First-principles data

wurtzite BP [P63mc], +1% biaxial strain in the (0001) plane, other dimensions held | PET-OMat-S (machine-learned potential) | strain energy E_s 3.206 meV per atom | mean in-plane stress σ_∥ (positive = tensile) 4.297 GPa
CoCdSb2S2 [Pm], -2% biaxial strain parallel to (001) | DFT (LDA) | DOS near E_F (about ±0.2 eV) 0.265 states/eV per atom | strain energy E_s 7.524 meV per atom | mean in-plane stress σ_∥ (positive = tensile) -2.983 GPa
AuPSn2O6 [Pmm2] | DFT-PBEsol | heat of formation -1.06 eV per atom
AlB4N5 [R3m], +2% biaxial strain in the (10-10) plane | DFT-PBEsol | average electron effective mass 0.51 mₑ